r2SCAN+U+rVV10 gives Y2CoSnO6 (R-3m) a net spin moment of 0.00 μB per atom.